When a neutral Hf vacancy (site 1 of 2) in Hf4ZrTiN6 (space group P3) (36-atom cell) is calculated with DFT (r2SCAN), the density of states within about 0.4 eV of the Fermi energy is 0.267 states/eV per atom.

We ran DFT (PBEsol) on the (100) surface of NbFe4B2 (space group Cmmm) (8.4 Å film) and found that its specific surface energy is 3.5 J/m².

When the (101) surface of Ba2Cu3BiO6 (space group P4/mmm) (11.0 Å film) is calculated with r2SCAN+rVV10, the specific surface energy is 1.0 J/m².

When Ge6Ir7Y4 (space group Im-3m, #229) is calculated with r2SCAN+SOC (remark: doubtful: it includes the strain energy of another functional's geometry), the ΔEf is -0.9 eV per atom.

We ran PET-OMat-S (machine-learned potential) on Cu on the Ni site in AsMg2Ni3 (space group R-3m, #166) (substitution level 1/12) and found that its substitutional energy is 0.5 eV.

We ran DFT (r2SCAN) on W on the Mo site in MoPd6Zn (space group P4/mmm, #123) (substitution level 1/4) and found that its unit cell dimension a is 3.889 Å, its c is 7.769 Å, its mean distance between the dopant and its 12 nearest neighbours is 2.725 Å and its atomic volume change ΔΩ/Ω0 is 0.001 %.

We ran HSE06+D3 on a two-dimensional structure of At2Cd (space group R-3m, #166) (2-layer stack) and found that its cleavage energy is 0.2 J/m².

We ran DFT (PBEsol) on A15 InNb3 and found that its unit cell dimension a is 5.260 Å. Experiment gives it a = 5.303 Å (A15).